{"compound": "Sn2S2TeSe", "space_group": "P3m1", "method": "optB88-vdW", "average DOS within approximately ±0.4 eV of the Fermi level [states/eV per atom]": 0.283}
{"compound": "trigonal TaNbN2", "space_group": "P3m1, #156", "system": "at 5 GPa", "method": "revTPSS", "average DOS within approximately ±0.4 eV of the Fermi level [states/eV per atom]": 0.291}
{"compound": "tetragonal BaSr2Ge3O9", "space_group": "P4/mmm, #123", "method": "PBEsol", "average DOS within approximately ±0.4 eV of the Fermi level [states/eV per atom]": 0.162}
{"compound": "hexagonal Zr10Al3Sb3", "space_group": "P-62m, #189", "method": "r2SCAN", "average DOS within approximately ±0.4 eV of the Fermi level [states/eV per atom]": 0.560}